Computed values

We ran optB86b-vdW on 4 layers of GaS stacked AbbA BccB CbbC BccB (anion sites in capitals) (registry given bottom first, anions in caps) (remark: not checked against measurements) and found that its perpendicular separation of neighbouring atomic planes across the gap between layers 1 and 2 from the bottom is 3.123 Å, its perpendicular separation of neighbouring atomic planes across the gap between layers 2 and 3 from the bottom is 3.154 Å and its perpendicular separation of neighbouring atomic planes across the gap between layers 3 and 4 from the bottom is 3.161 Å. We ran r2SCAN+rVV10 on a stack of α-In2Se3 (fourfold side up), α-In2Se3 (fourfold side down) and α-In2Se3 (fourfold side down) (bottom to top) in AcBbA CaAbC BcCaB stacking (registry given bottom first, anions in caps) (remark: not checked against measurements; rough, as the gap is nearly or fully closed) and found that its perpendicular separation of neighbouring atomic planes across the gap between layers 1 and 2 from the bottom is 3.128 Å and its perpendicular separation of neighbouring atomic planes across the gap between layers 2 and 3 from the bottom is 3.141 Å. When a 4-layer stack of GaSe in AbbA BccB CaaC BccB stacking (sites lettered from the bottom, anions in capitals) is calculated with optB86b-vdW (remark: not checked against measurements; sensitive to the choice of valence shells), the perpendicular separation of neighbouring atomic planes across the gap between layers 1 and 2 from the bottom is 3.212 Å, the perpendicular separation of neighbouring atomic planes across the gap between layers 2 and 3 from the bottom is 3.208 Å and the perpendicular separation of neighbouring atomic planes across the gap between layers 3 and 4 from the bottom is 3.212 Å. We ran LDA on few-layer WS2 (N = 6) with AbA BcB AbA CaC BcB CaC stacking (registry given bottom first, anions in caps) (remark: not checked against measurements) and found that its perpendicular separation of neighbouring atomic planes across the gap between layers 1 and 2 from the bottom is 2.934 Å, its perpendicular separation of neighbouring atomic planes across the gap between layers 2 and 3 from the bottom is 2.940 Å, its perpendicular separation of neighbouring atomic planes across the gap between layers 3 and 4 from the bottom is 2.942 Å, its perpendicular separation of neighbouring atomic planes across the gap between layers 4 and 5 from the bottom is 2.942 Å and its perpendicular separation of neighbouring atomic planes across the gap between layers 5 and 6 from the bottom is 2.936 Å.